DFT results

Task: estimate the HSE06 result for a Fe–As defect pair (FeGa–AsN) in GaN (charge -1, spin 2, about C1 symmetry, nucleus: Ga with 4 N at 1.91 to 1.96 Å, 3.15 Å from the atom with the most spin, mean of 2 alike) (remark: the isotropic part lacks core polarization).
Answer: A_iso(⁶⁹Ga) 13.9 MHz and ⁶⁹Ga anisotropic hyperfine parameter b (A∥ = a + 2b) 0.85 MHz